crystal  space group  case  theory  result
Mg4YPt2  P42/mnm  neutral Mg-on-Y antisite, 28-atom cell  r²SCAN  average DOS within approximately ±0.4 eV of the Fermi level 0.439 states/eV per atom
L12 TaCo3  Pm-3m  Al_Co, substitution level 1/24  r²SCAN  average DOS within approximately ±0.4 eV of the Fermi level 0.755 states/eV per atom
TaCrB4  P6/mmm  Cu substituting for Cr, 1 in 4  DFT-LDA  average DOS within approximately ±0.4 eV of the Fermi level 0.439 states/eV per atom; spin polarization P close to the Fermi level 9.92 %; net magnetic moment of the simulation cell (spin only) 1.687 Bohr magnetons; highest spin moment of any atom 0.536 Bohr magnetons
Hf2CrB6  P-31m  -  optB86b-vdW  average DOS within approximately ±0.4 eV of the Fermi level 0.273 states/eV per atom; spin polarization P close to the Fermi level 41.89 %; highest spin moment of any atom 1.908 Bohr magnetons
SrAu3Ag2  P6/mmm  V_Au^0, periodic cell with 36 atoms  HSE  average DOS within approximately ±0.4 eV of the Fermi level 0.312 states/eV per atom
Hf4C2SbAs  P-6m2  Ti_Hf (site 1 of 2), substitution level 1/16  r²SCAN+SOC  average DOS within approximately ±0.4 eV of the Fermi level 0.417 states/eV per atom
D019 Fe3Sn  -  Mg_Sn, substitution level 1/6  r²SCAN  average DOS within approximately ±0.4 eV of the Fermi level 0.519 states/eV per atom; spin polarization P close to the Fermi level -31.78 %; highest spin moment of any atom 2.790 Bohr magnetons
PtTiNb2S8  P3m1  Hf substituting for Nb (site 2 of 2), 1 in 8  EV93  average DOS within approximately ±0.4 eV of the Fermi level 0.349 states/eV per atom